Calculated properties

We ran r²SCAN on Hf2TiSiO8 (P2/m) (at 9 GPa) and found that its maximum first-shell Hf–neighbour separation r_max is 2.072 angstrom and its volumetric change is -3.320 %.
We ran r²SCAN on Hf5Zr3N8 (P2/m) (-0.75% biaxial strain in the (001) plane) and found that its maximum first-shell Hf–neighbour separation r_max is 2.266 angstrom and its strain perpendicular to the (001) plane is 0.629 %.
We ran r2SCAN+D3(BJ) on monoclinic HfZrI4Cl2 (C2, #5) (-1% biaxial strain in the (001) plane) and found that its maximum first-shell Hf–neighbour separation r_max is 2.514 angstrom and its strain perpendicular to the (001) plane is 0.142 %.
We ran r²SCAN on Hf2Ti2In (Pmmm) (-1% biaxial strain in the (001) plane) and found that its maximum first-shell Hf–neighbour separation r_max is 3.337 angstrom and its strain perpendicular to the (001) plane is 1.016 %.
We ran r²SCAN on orthorhombic Hf6Co4Cu5Au (Amm2, #38) (-2.4% uniaxial strain along [001]) and found that its maximum first-shell Hf–neighbour separation r_max is 2.603 angstrom and its average transverse strain is 0.827 %.
We ran r²SCAN on HfZrNi2Au (Cmmm) (-1% biaxial strain in the (001) plane) and found that its maximum first-shell Hf–neighbour separation r_max is 2.656 angstrom and its strain perpendicular to the (001) plane is 1.169 %.
When monoclinic Sn2HfF8 (C2/m, #12) (-1.5% biaxial strain in the (001) plane) is calculated with rev-vdW-DF2, the maximum first-shell Hf–neighbour separation r_max is 2.008 angstrom and the strain perpendicular to the (001) plane is 2.331 %.
We ran r²SCAN on orthorhombic HfTi2Ga4 (Immm, #71) (at 16 GPa) and found that its maximum first-shell Hf–neighbour separation r_max is 3.038 angstrom and its volumetric change is -9.815 %.
When HfRh5 (Cmmm) (at 6 GPa) is calculated with r²SCAN, the maximum first-shell Hf–neighbour separation r_max is 2.767 angstrom and the volumetric change is -2.243 %.
When monoclinic HfTi4N (C2/c, #15) (+1.2% biaxial strain in the (010) plane) is calculated with r²SCAN, the maximum first-shell Hf–neighbour separation r_max is 3.157 angstrom and the strain perpendicular to the (010) plane is -1.064 %.